crystal, symmetry, case, method, remark, E_surf [J m⁻²]
magnesium manganese arsenide (MgMn2As2), P-3m1, (10-12) surface plane, r²SCAN, may be polar, 0.94
thorium germanide (Th2Ge), I4/mcm, (312) surface plane, r²SCAN, -, 1.36
YBe2B4O8(BO3), Pna21, (101) surface, r²SCAN, may be polar, 1.52
intermetallic Pd2Au3In3, Pbam, (041) surface plane, r2SCAN+rVV10, -, 1.04
intermetallic Li3MgAu2, C2/m, (001) surface plane, r²SCAN, -, 0.58
AsGaS3, Cmc21, (010) surface plane, r2SCAN+rVV10, -, 0.14
MgPd5Te, P4/mmm, (113) surface, PBEsol, -, 1.33
Bi2CdSi, I-42d, (112) surface plane, r2SCAN+rVV10, -, 0.52
yttrium aluminum selenide (Y3AlSe6), Cmc21, (110) surface plane, r2SCAN+rVV10, -, 0.66
AsGe2Te6, C2/c, (021) surface plane, r2SCAN+rVV10, perhaps lowered by a distortion, 0.35
scheelite-type zirconium germanate, -, (105) surface plane, r2SCAN+rVV10, -, 1.70
C2GeHf3, P63/mmc, (10-11) surface plane, r²SCAN, -, 2.23
intermetallic MnAu3Al, P21/m, (100) surface plane, r²SCAN, -, 1.04
Ag2HgS3SnTe, P1, (100) surface plane, r²SCAN, perhaps lowered by a distortion, 0.27
Ag2GeTe4Tl2, Fmm2, (100) surface plane, r2SCAN+rVV10, -, 0.30
silver mercury bromide (Ag6HgBr8), Fm-3m, (311) surface plane, r²SCAN, -, 0.21
CN3Sc8, R-3m, (10-17) surface plane, r²SCAN, -, 1.99
antifluorite dipotassium oxide, -, (111) surface plane, r²SCAN, -, 0.24
CaCu5-type Cu5La, P6/mmm, (11-21) surface plane, r²SCAN, -, 1.25
In(SeO3)(OH), P-1, (001) surface, r²SCAN, -, 0.30
Rb2HfS3, Pnma, (010) surface, r2SCAN+rVV10, -, 0.34
barium borophosphate (BaBPO5), P3221, (21-30) surface plane, r²SCAN, -, 0.66
SeTe2Zn3, Cc, (101) surface plane, r2SCAN+rVV10, -, 0.46
PaPt2Al, P63/mmc, (10-10) surface, r²SCAN, -, 1.82
strontium holmium selenide (Sr2Ho3Se6), C2/m, (131) surface plane, r2SCAN+rVV10, -, 0.61
K2SiAs2, Ibam, (130) surface, r2SCAN+rVV10, -, 0.34
Ba2S, P4/nmm, (001) surface, r²SCAN, -, 0.28
Sr2ScSbO6, P21/c, (10-1) surface, r²SCAN, -, 1.50
copper magnesium aluminum selenide (CuMg2AlSe4), I-42m, (101) surface plane, r²SCAN, -, 0.54
lithium praseodymium antimonide (LiPrSb), P4/nmm, (001) surface plane, r²SCAN, -, 0.74
intermetallic Y4RuCd, F-43m, (110) surface plane, r²SCAN, -, 1.14
HfSSe, P3m1, (01-13) surface plane, r2SCAN+rVV10, -, 0.51